A (11-20) slab of CrMoC (P3m1, trigonal) (5.9 Å slab) was studied in DFT (r2SCAN) (remark: doubtful), where its average DOS within approximately ±0.2 eV of the Fermi level equals 0.746 states/eV per atom, its spin polarization near E_F equals 4.78 % and its maximum local spin moment equals 2.872 μ_B.
The (110) surface of Rh5CoAl4 (P4/mmm) (6.3 Å film) was studied in vdW-DF, where its average DOS within approximately ±0.2 eV of the Fermi level equals 0.666 states/eV per atom, its spin polarization near E_F equals -27.55 % and its maximum local spin moment equals 2.092 μ_B.
Within DFT (r2SCAN), a (010) slab of Ag2AuPt (C2/m, monoclinic) (7.1 Å slab) (remark: doubtful) is found to have an average DOS within approximately ±0.2 eV of the Fermi level of 0.347 states/eV per atom.
TiZr2Se3Te3 (Cm, monoclinic) was studied in DFT (LDA), where its average DOS within approximately ±0.2 eV of the Fermi level equals 0.261 states/eV per atom.
PtPdSb2 (P-3m1, trigonal) was studied in DFT (r2SCAN), where its average DOS within approximately ±0.2 eV of the Fermi level equals 0.477 states/eV per atom and its average v_F equals 7.168 10⁵ m/s.
A (110) slab of CoTi4Zr (P4/mmm, tetragonal) (8.4 Å slab) was studied in DFT (r2SCAN) (remark: doubtful), where its average DOS within approximately ±0.2 eV of the Fermi level equals 0.920 states/eV per atom, its spin polarization near E_F equals 5.13 % and its maximum local spin moment equals 1.367 μ_B.
Within DFT (r2SCAN), a (110) slab of Pd2Mo (Cmcm, orthorhombic) (8.3 Å slab) is found to have an average DOS within approximately ±0.2 eV of the Fermi level of 0.964 states/eV per atom.
Within DFT-PBEsol, a (100) slab of PdZr2Si2 (Immm, orthorhombic) (3.8 Å slab) is found to have an average DOS within approximately ±0.2 eV of the Fermi level of 0.975 states/eV per atom.
Within DFT (r2SCAN), the (010) surface of ZrTiN2 (C2/m) (6.2 Å film) is found to have an average DOS within approximately ±0.2 eV of the Fermi level of 0.490 states/eV per atom.
Within EV93, a (110) slab of InCuAuTi (F-43m, cubic) (9.0 Å slab) is found to have an average DOS within approximately ±0.2 eV of the Fermi level of 0.632 states/eV per atom.
Within DFT (LDA), the (001) surface of CoCr2Te4 (C2/m) (11.6 Å film) is found to have an average DOS within approximately ±0.2 eV of the Fermi level of 0.778 states/eV per atom, a spin polarization near E_F of 32.04 % and a maximum local spin moment of 3.417 μ_B.
A (010) slab of Ni2Pt3Co3 (Immm, orthorhombic) (9.3 Å slab) was studied in DFT (LDA), where its average DOS within approximately ±0.2 eV of the Fermi level equals 1.466 states/eV per atom, its spin polarization near E_F equals -58.94 % and its maximum local spin moment equals 1.919 μ_B.